We ran r2SCAN on a (100)-oriented SnTiZr surface (I4/mmm, no. 139) (film 4.0 angstroms in thickness) (remark: doubtful) and found that its surface energy is 1.79 J/m². When the (11-20) surface of Mg2Cd3SeTe4 (R3m) (6.8 Å film) is calculated with r2SCAN, the surface energy is 0.34 J/m². We ran HSE06 on a (10-10)-oriented InLaPd surface (P-62m, no. 189) (film 13.1 angstroms in thickness) (remark: doubtful: it includes the strain energy of another functional's geometry) and found that its surface energy is 1.10 J/m². We ran EAM (force field) on a (110)-oriented Ag3AuMg surface (Cmcm, no. 63) (film 7.9 angstroms in thickness) and found that its surface energy is 0.93 J/m². When a (100)-oriented FeIr2Rh surface (I4/mmm, no. 139) (film 5.7 angstroms in thickness) is calculated with r²SCAN+rVV10, the surface energy is 3.29 J/m². We ran r²SCAN+D3(BJ)-ATM+SOC on a (010)-oriented Al5CuPtSr surface (Imm2, no. 44) (film 14.6 angstroms in thickness) (remark: doubtful: it includes the strain energy of another functional's geometry) and found that its surface energy is 1.48 J/m². We ran PET-OMat-S (machine-learned potential) on a (110)-oriented D03 Fe3Ge surface (film 4.0 angstroms in thickness) and found that its surface energy is 1.67 J/m². We ran HSE06 on the (100) surface of FrNa2AsS4 (I-42m) (14.4 Å film) and found that its surface energy is 0.23 J/m². When a (010)-oriented NiO6V2 surface (Amm2, no. 38) (film 8.0 angstroms in thickness) is calculated with PBEsol (remark: doubtful), the surface energy is 0.36 J/m². When a (010)-oriented CoSi2Y2 surface (C2/m, no. 12) (film 6.1 angstroms in thickness) is calculated with HSE06 (remark: doubtful: it includes the strain energy of another functional's geometry), the surface energy is 1.65 J/m². When a (001)-oriented AuO surface (C2/c, no. 15) (film 10.2 angstroms in thickness) is calculated with mBEEF (remark: doubtful: it includes the strain energy of another functional's geometry), the surface energy is 1.02 J/m². When the (010) surface of InGaTe3 (P21/c) (8.1 Å film) is calculated with HSEsol+SOC (remark: doubtful: it includes the strain energy of another functional's geometry), the surface energy is 0.15 J/m².